DFT results

Compound; Space group; Case; experiment; Theory; Remark; Result
tetragonal NaCuB2Te4; I422; -; -; GGA-PBE; doubtful; DOS near E_F (about ±0.2 eV) 0.141 states/eV per atom
TaVRe; Imma; +1% uniaxial strain along [001]; -; GGA-PBEsol; -; computed band gap E_g 0.00 eV
BiAlS3; R3c; at 0.5 GPa; -; HSE; -; computed band gap E_g 2.03 eV
monoclinic Ag3Cu9Sn4; Pm; +3% [001] uniaxial strain; -; RPBE; -; computed band gap E_g 0.00 eV
PdPtSn8; C222; +3% uniaxial strain along [100]; -; GGA-PBEsol; doubtful; "DOS near E_F (about ±0.2 eV) 0.397 states/eV per atom; strain energy 5.595 meV per atom"
orthorhombic In3Ga2AlAs6; C222; -; -; GGA-PBEsol; -; "unit-cell parameter a 5.864 angstrom; unit cell dimension b 17.57 angstrom; lattice parameter c 5.896 angstrom; volumetric mass density 5.249 g/cm3; mean nearest-neighbour distance 2.510 angstrom"
hexagonal zinc monoselenide; -; under 2 GPa pressure; ZnSe (wurtzite, P63mc) at ambient pressure: band gap 2.83 eV; HSE06@PBE; -; computed minimum direct band gap 2.483 eV
hexagonal NbMoN2; P-6m2; -; -; RPBE; doubtful: it includes the strain energy of another functional's geometry; ΔE_f -0.63 eV per atom
tetragonal NaAs; P4/mmm; -; -; GGA-PBE; -; "volumetric mass density 3.952 g/cm3; mean nearest-neighbour distance 3.005 angstrom; unit-cell parameter a 3.005 angstrom; lattice parameter c 4.555 angstrom; As-site bond length averaged over the 12 nearest neighbours 3.078 angstrom"
orthorhombic Fe3CoB4; C222_1; -; -; PET-OMat-S (machine-learned potential); -; "G_VRH 133.5 GPa; VRH-averaged elastic modulus E 341.1 GPa; highest Gamma-point phonon wavenumber of the calculated cell 736.9 cm^-1; relative energy vs. Imm2 ordering 7.079 meV per atom; ν_VRH 0.277; longitudinal acoustic velocity (polycrystalline average) 7.841 km s⁻¹"
tetragonal BaPbSn2O6; P4/mmm; -3% strain along the [110] axis, no transverse cell relaxation; -; GGA-PBE; doubtful; hole conductivity effective mass (directional harmonic mean) 1.422 m_0
Ga3PAs2; P3m1; +1.5% biaxial strain in the (0001) plane, other dimensions held; -; PBE0@PBE; -; computed minimum direct band gap 1.662 eV
alpha-cristobalite SiO2; P41212; +2% uniaxial strain along [110]; -; GGA-PBE; -; hole conductivity effective mass (directional harmonic mean) 1.902 m_0
Be2Cr; P63/mmc; -2.4% biaxial strain in the (10-10) plane; -; MACE-MPA-0 (machine-learned potential); -; "strain energy 11.01 meV per atom; ⟨σ_∥⟩ (tension positive) -8.446 GPa"
Zn5S3Te2; R3m; -; -; GGA-PBE; -; volume per atom 23.8 Å3/atom
trigonal Al4PAs2Sb; P3m1; -; -; r²SCAN; -; "C33 156.2 GPa; C44 33.36 GPa; ν_VRH 0.261; empirically predicted hardness H_V 6.190 GPa; longitudinal acoustic velocity (polycrystalline average) 5.950 km s⁻¹; transverse acoustic velocity v_T in polycrystalline form 3.383 km s⁻¹"